Simulation summary

When Mg2C3 (No. 58) (shear strain of +2.25% between the [001] and [010] directions) is calculated with rSCAN, the calculated min. direct gap is 2.983 eV.

We ran PET-OMat-S (machine-learned potential) on LaYInAl (No. 44) and found that its volume per atom is 27.2 Å³ per atom.

We ran hybrid DFT (HSE06) on InAl4P5 (Cm) and found that its calculated VBM–CBM gap is 2.21 eV.

We ran DFT (r2SCAN) on CsKBr2 (No. 166) (at 2 GPa) (remark: without LO-TO splitting) and found that its highest optical phonon frequency at Γ is 143 cm^-1.

When fluorite-type Al2Cu is calculated with PET-OMAD-S (machine-learned potential), the heat of formation is -0.18 eV per atom. Experiment gives Al2Cu (I4/mcm) a formation enthalpy of -9.75 kcal/mol (298 K).

We ran hybrid DFT (HSE06) on In2Al3P5 (No. 119) (at the lattice parameters of In2Al3As5) and found that its calculated VBM–CBM gap is 2.05 eV.

We ran PET-OMAD-S (machine-learned potential) on ScTiW4 (No. 216) and found that its Voigt–Reuss–Hill shear modulus is 82.55 GPa, its Young's modulus (Voigt–Reuss–Hill average) is 218.1 GPa, its single-crystal elastic constant C11 is 293.1 GPa, its single-crystal elastic constant C12 is 158.3 GPa, its single-crystal elastic constant C44 is 94.53 GPa and its Hill-averaged Poisson ratio is 0.321.

When Ta2NbRu (No. 123) (ε_biax = -0.75% in the (100) plane) is calculated with PET-OMAD-S (machine-learned potential), the lowest Γ-point phonon frequency excluding acoustic modes (imaginary reported as negative) is 116.0 cm^-1.